Computed values

r²SCAN with semicore states predicts that an In atom (bonded to 6 O at 2.12 to 2.43 Å) in amorphous In-Ga-Zn oxide (In:Ga:Zn = 4:2:3) (defect-free, quenched sample 6) (remark: such values missed their lab check, which had only other elements; a learned potential made the glass; the sign means little, as η is near 1) has a ¹¹⁵In NQCC (C_Q) of -160 MHz.
r2SCAN meta-GGA predicts that the Y interstitial in diamond cubic silicon (net spin 0 μB at charge +3 and 1 μB at charge +2) (remark: such values missed their lab check) has a full width at half maximum of the emission band at 0 K for electron capture at charge +3 of 0.09 eV.
r2SCAN meta-GGA gives the O self-interstitial next to S on the O site in alpha-quartz silica (charge 0, C1 symmetry, atom: the defect's O, with 1 Si and 1 S as neighbours) a largest wavenumber from the one-atom partial Hessian (rest of the lattice frozen) of 824 1/cm, a second-highest vibrational wavenumber from the single-atom partial Hessian (all other atoms frozen) of 579 1/cm and a lowest principal Einstein frequency of the atom with the rest of the lattice held fixed of 267 1/cm.
optB88-vdW//rev-vdW-DF2 predicts that the reaction Mo(acac)* → Mo* + acac* on Mo(321) (acac: acetylacetonate) (remark: the same calculation in rev-vdW-DF2 missed its lab check) has an activation energy from the adsorbed reactant of 0.39 eV.
HSE06 on r²SCAN geometries gives an In atom (bonded to 5 O; 3.55 Å from the defect) at an O vacancy (charge 0; the missing O was bonded to 1 In, 1 Ga and 2 Zn; nearest metals Zn at 1.7 Å, In at 1.7 Å, Ga at 2.0 Å, Zn at 2.4 Å and Zn at 3.5 Å) in amorphous InGaZnO_x (In/Ga/Zn molar ratio 2/1/3) (remark: such values missed their lab check, which had only other elements; a learned potential made the glass; it may ionize in a larger cell; includes a lasting rearrangement of the glass; the sign means little, as η is near 1) a ¹¹⁵In NQCC (C_Q) of 190 MHz.
r2SCAN meta-GGA predicts that F interstitial at the Σ5 (310)[001] symmetric tilt grain boundary in CsCl-type RuAl (one solute atom per 0.84 nm²) (remark: not checked against measurements) has a Rice-Wang change in cleavage work per impurity atom (negative when embrittling), impurity at its minimum-energy site on either cleaved surface of -2.83 eV, a change in work of separation per unit area (solute at its most stable site on either fracture surface) of -0.54 J m⁻² and a solute segregation energy to the free surface of RuAl, interstitial bulk reference, most favourable site on either fracture surface (negative favours segregation) of -5.48 eV.
DD-PBE0 on HSE06 geometries predicts that interstitial F next to interstitial H in monoclinic ZrO2 (P21/c) (charge +1, spin 1/2, about C1 symmetry) has a N↑ − N↓ summed over all F atoms of 0.08 electrons, a N↑ − N↓ summed over all H atoms of 0.00 electrons, a N↑ − N↓ summed over all O atoms of 0.95 electrons and a N↑ − N↓ summed over all Zr atoms of -0.02 electrons.
CCSD(T)//ωB97X-D3(BJ) gives the unimolecular decomposition of AlFBr(g) to AlBr(g) and F(g) (remark: not checked against measurements) a dissociation energy at 0 K of 4.66 eV.
r2SCAN meta-GGA gives a substitutional Rh atom in α-aluminum (remark: the same calculation in PBEsol missed its lab check) an isotropic elastic dipole (positive for lattice expansion) of -4.1 eV.
HSE06 + a hydrogenic model with r²SCAN's band mass gives Br on the Se site in wurtzite cadmium selenide (remark: spin-orbit coupling matters here, and is left out; this method missed its lab check) a trap level Et − Ev (+1/0) of 1.57 eV and a trap depth Ec − Et (+1/0) of 0.02 eV.
harmonic transition-state theory on RPBE//rev-vdW-DF2 predicts that the reaction CN* → C* + N* on Al-terminated γ-TiAl(110) has a log10 of the rate constant of the forward reaction in s⁻¹ at 200 °C of 4.6, a log10 of the rate constant of the forward reaction in s⁻¹ at 300 °C of 6.0, a log10 of the rate constant of the forward reaction in s⁻¹ at 400 °C of 7.1 and a common logarithm of the rate constant of the back reaction in s⁻¹ per site, at 300 °C and unit coverages of -4.5.
ωB97M-V//ωB97X-D3(BJ) predicts that the dissociative (e,2e) reaction of gas-phase Ir(OAc)2 leading to neutral Ir(OAc) and structurally rearranged OAc⁺ (remark: not checked against measurements; a ground state's spin is unsure) has a 0 K thermochemical threshold energy of 12.72 eV.